Simulation summary

When Mn in P63/mmc, no. 194 (under 15 GPa) is calculated with DFT-r2SCAN, the density of states within about 0.2 eV of the Fermi energy is 1.174 states/eV per atom. We ran PET-MAD-S 1.6 (machine-learned potential) on C8 Si3 Ti1 W4 in P3m1, no. 156 and found that its Hill shear modulus is 93.16 GPa, its Young's modulus (Voigt–Reuss–Hill average) is 244.5 GPa, its elastic stiffness constant C11 is 324.7 GPa, its elastic stiffness constant C12 is 124.1 GPa, its elastic stiffness constant C13 is 158.1 GPa and its elastic stiffness constant C33 is 465.6 GPa. When HgZnSe2 in Ima2 is calculated with Stillinger-Weber (force field), the atomic volume is 25.3 Å³ per atom. When Cs1 O4 Rb2 Rh1 in I-4m2, no. 119 (under uniaxial strain of -1% in the [001] direction) is calculated with DFT-HSE06, the atomic volume is 21.0 Å³ per atom. When Hf3Zr3RhSb2 in P-62m is calculated with DFT (LDA) (remark: doubtful: it includes the strain energy of another functional's geometry), the ΔHf is -0.68 eV/atom. When CaCu4In2Sn in R-3m (on the lattice of CaPd4In2Sn) is calculated with DFT-HSE06, the calculated energy gap is 0.00 eV. We ran BEEF-vdW on Ba1 O3 V1 in P21/m, no. 11 (in the SrVO3 lattice) and found that its max. atomic spin moment ms is 0.965 Bohr magnetons. We ran rSCAN on CsRbTeSe in P3m1 and found that its atomic volume is 46.5 Å³ per atom. We ran DFT-PBEsol on Y6PbGe3Si4 in P1 (-1.5% biaxial strain in the (001) plane) and found that its density of states within about 0.4 eV of the Fermi energy is 0.419 states/eV per atom, its energy relative to the unstrained structure is 5.555 meV per atom and its mean in-plane stress (negative in compression) is -2.791 GPa. We ran TASK on CaWO4 in I41/a and found that its calculated energy gap is 4.99 eV. We ran MACE-MPA-0 (machine-learned potential) on Au3 Sn1 in Pmmn, no. 59 (remark: without LO-TO splitting) and found that its highest optical phonon frequency at Γ is 119 cm⁻¹. When Co2 Hf2 In1 Ir2 Zn1 in P-4m2, no. 115 is calculated with DFT-r2SCAN, the magnetic moment is 0.24 μ_B/atom.